Crystal, Space group, System, Functional, Remark, Result
Cd4Se3S, Pmn21, neutral Se vacancy, r2SCAN+rVV10, -, vacancy-induced change in total magnetic moment 0.00 μ_B
(001)-oriented GeSe₂ surface, No. 137, -, "HSE06, as a correction to r2SCAN+rVV10", -, HSE06 depth of the valence band maximum below the vacuum level 5.47 eV; E_vac − E_C (HSE06) 4.32 eV
(110)-oriented ErFeRu surface, No. 74, -, r2SCAN+rVV10, -, specific surface energy 2.27 J/m2
GdTaO4, I41/a, -, DFT-HSE06, -, theoretical smallest valence-to-conduction band separation at the same k-point 6.40 eV
Ir3S8, R-3, -, r2SCAN+rVV10, -, ΔE_f -0.46 eV/atom
(110)-oriented ZrVTc₂ surface, No. 225, -, DFT-r2SCAN, -, electron work function 4.26 eV
Mg4CoIn7Sn4As16, I-4, -, r2SCAN+rVV10, -, volume per atom 27.1 Å^3/atom
Co₁₀AlB₃, No. 225, -, DFT-r2SCAN, -, "γ (most stable face and termination) 2.11 J/m2; Φ (lowest-energy face, lowest-energy termination) 4.73 eV"
(101̄4)-oriented HfTaC₂ surface, No. 166, -, RPBE, "on (10−14), O next to Hf, H to C and Hf", activation barrier E_a for H₂O(ads) dissociation calculated with the RPBE functional 0.40 eV; RPBE transition-state energy for H₂O dissociation -0.02 eV
Ta4GaB, P4/mcc, (211) surface, DFT-r2SCAN, -, electron work function 4.49 eV
sillenite PbBi₁₂O₂₀, -, -, DFT-r2SCAN, -, density 9.24 g/cm3; decomposition energy ΔE_d (compound minus competing phases) 7 meV/atom; energy of cohesion 3.89 eV/atom
BaCa₂O₃, No. 164, N_O, "the study of a defect (r2SCAN, against HSE06's band edges)", -, "energy of formation of the defect with the Fermi energy at the gap centre, in the growth limit that favours it 1.41 eV; defect formation energy E_f (most stable site, E_F at mid-gap, growth conditions favoring the defect) 1.38 eV"
Pb₈Ti₇WO₂₄, No. 221, -, DFT-HSE06, -, maximum local magnetic moment 0.32 μ_B; saturation magnetisation μ_0M_s 0.04 T
pyrophanite (MnTiO₃), No. 148, (0001)-oriented surface, the study of adsorption in HSE06 (starting from r2SCAN's structures), -, E_ads(H) from HSE06 0.88 eV; E_ads of CH₃ (HSE06) 1.41 eV; HSE06 adsorption energy difference E_ads(H) − E_ads(CH₃) -0.52 eV
LiAlTiO4, P4322, -, DFT-r2SCAN, -, K_0 154 GPa
Ca₃PtZn₂, No. 62, -, DFT-r2SCAN, -, K_0 39 GPa
Cs₃ScSe₃, No. 14, -, DFT-r2SCAN, -, K_0 15 GPa
Zn₈SbP₇Se₈S₁₆, No. 8, -, evGW0, -, theoretical energy band gap 2.56 eV
Hg₁₅Cd₁₆NiO₁₆Se₁₆, No. 1, -, DFT-r2SCAN, -, K_0 62 GPa
Ca₂Au₃, No. 71, -, DFT-r2SCAN, -, volume per atom 23.1 Å^3/atom
Ca₂ZnP₂, No. 36, -, DFT-r2SCAN, -, density 3.14 g/cm3; decomposition energy ΔE_d (compound minus competing phases) -65 meV/atom; energy of cohesion 3.65 eV/atom
(111)-oriented L12 LaSn₃ surface, -, -, RPBE, -, ΔE_O (RPBE) -0.079 eV
η-Mn₃N₂, -, -, r2SCAN+U, -, volume per atom 11.4 Å^3/atom
Zr3Co, P-3m1, -, DFT-r2SCAN, the magnetic order is undecided, magnetic moment 0.00 μB per atom
Hf₄CuN₂, No. 63, -, DFT-r2SCAN, -, minimum swap energy ΔE_swap over pairs of unlike atoms 4.38 eV
Pd4Cu, I4/mmm, (105) surface, the study of adsorption in HSE06 (starting from r2SCAN's structures), -, E_ads(H) from HSE06 -0.63 eV; E_ads of CO (HSE06) -1.927 eV; HSE06 adsorption energy difference E_ads(H) − E_ads(CO) 1.30 eV
Co₄Ni₁₂Si₃₁, No. 160, spin-unpolarized, DFT-r2SCAN, -, volume per atom 13.0 Å^3/atom
Mg₄Ta₂O₉, No. 158, -, "the study of doping limits (r2SCAN, against HSE06's band edges)", -, p-type doping limit relative to the valence band maximum 2.16 eV; n-type dopability limit below the conduction-band minimum (CBM) 0.99 eV
ScCd₈Ga₇P₈S₈, No. 1, -, r2SCANh, -, ΔE_f -0.70 eV/atom
CoIn4, P4/mmm, -, DFT-r2SCAN, -, density 7.37 g/cm3; decomposition energy ΔE_d (compound minus competing phases) 65 meV/atom; energy of cohesion 2.81 eV/atom; N(E_F) 0.44 per eV per atom
CuZn₂InS₄, No. 82, -, DFT-r2SCAN, -, volume per atom 20.4 Å^3/atom
Y16CoSi31, Fmm2, -, DFT-r2SCAN, -, modulus of rigidity (G) 34 GPa; Young's modulus 91 GPa